First-principles data

Within HSE06, AuAg3 in I4/mmm (-3% biaxial strain in the (001) plane) is found to have a volume of 17.3 Å³ per atom.